DFT results

Compound  Space group  System  Functional  Result  observed
NaCuH2S2  Pm  -  r²SCAN  ΔEf -0.50 eV per atom  -
CS2  Pbcn  -  HSE06+D3  calculated minimum direct energy gap 4.105 eV; orientationally averaged effective hole mass (harmonic average) 1.368 m_e  -
Rh5CuAl6  Cmmm  -  r²SCAN  cell volume per atom 13.2 A^3/atom  -
TiAl2  Cmcm  on the lattice of TiSi2  r²SCAN  average DOS within approximately ±0.2 eV of the Fermi level 0.484 states/eV per atom  -
In3GaP4O16  C2  -  HSEsol  calculated band gap 4.47 eV  -
AlB2  P6/mmm  -  r²SCAN  B0 196 GPa  bulk modulus = 170 GPa
Ta6VCrMn8  I4/mmm  -  PET-OMat-S (machine-learned potential)  B0 204 GPa  -
Pb2ZnWO6  Fm-3m  -  PBE0@PBE  calculated minimum direct energy gap 5.197 eV  -
Co2Cu7  P-31m  -  DFT-LDA  ΔEf 0.08 eV per atom  -
Ca2Y2O4IBr  P4mm  -  HSE  ΔEf -3.02 eV per atom  -
KCu2AsO4  I222  -  MACE-MPA-0 (machine-learned potential)  lowest q = 0 optical phonon frequency ν_opt (minus sign if imaginary) 61.21 1/cm  -
FeNi3S4  P-43m  -  r²SCAN  average DOS within approximately ±0.2 eV of the Fermi level 0.500 states/eV per atom; spin polarization near the Fermi level 52.77 %; max. atomic spin moment ms 1.932 Bohr magnetons  -